- low-cristobalite SiO2(101) carrying 4.9 single (Q³) SiOH groups per 100 Å², reaction O-Si(OMe)3* + H2O → O-Si(OH)(OMe)2* + MeOH (co-reactant's ligand exchange; following O-H* + Si(OMe)4 → O-Si(OMe)3* + MeOH; the grafted Si is bonded to one O of the surface), lateral cell size 1.63 nm²: transition-state theory on RPBE//r2SCAN+rVV10 (remark: r2SCAN+rVV10 missed its lab check on barriers; a higher saddle may lie on the way) log10 k for the surface reaction of the adsorbed reactant (k in s⁻¹, 300 °C) -2.8, log10 k for the surface reaction of the adsorbed reactant (k in s⁻¹, 400 °C) -0.8